DFT results

formula; space group; theory; formation energy per atom [eV/atom]
Ac3Cs2SbTe4; #166; r2SCAN+rVV10; -1.72
Ca3HgTl; Pmc21; r2SCAN; -0.48
BiGeSbO6; #149; HSE06; -1.47
CdI; #164; r2SCAN+rVV10; -0.48
Zn3Rh4Mg; #123; r2SCAN; -0.45
ZrBrCl; #62; r2SCAN+rVV10; -1.77
CuSmS2; #14; r2SCAN+rVV10; -1.64
YAuTe2; P-3m1; r2SCAN+rVV10; -0.91
Tl2SrTa2O7; C2/m; r2SCAN+rVV10; -2.70
Sn7Ni2Ce3; #65; r2SCAN; -0.61
Mg2Mn3CrO8; P-1; r2SCAN; -2.41
Be2FeH6; #225; PBE; 0.10
NbNaS2; #194; PBE; -1.24
ZnCoMn6C2; #225; r2SCAN; -0.04
CsLi2NbSe4; P-42m; HSE06; -1.19
Be2LiRbAs2; #164; r2SCAN; -0.52
NaLuHf2O6; R3; r2SCAN; -3.51
TaInS2; #11; r2SCAN+rVV10; -0.92
Al2MnNiO6; #148; r2SCAN+U; -2.46
Ag2Na2GeO4; #50; r2SCAN; -1.25
Cs2Zn3N2S; P-62m; r2SCAN; -0.22
OsW; #63; PBE; 0.18
MnUF6; R-3; r2SCAN+rVV10; -3.55
BaRaSiS4; #62; r2SCAN+rVV10; -1.89